Simulation summary

| Formula | Symmetry | Theory | Spectral width of the hyperbolic regime [eV] | Interband ε_2 averaged over 800–2500 nm |
|---|---|---|---|---|
| Ga6Al | P4/mmm | DFT-r2SCAN | 0.00 | 94 |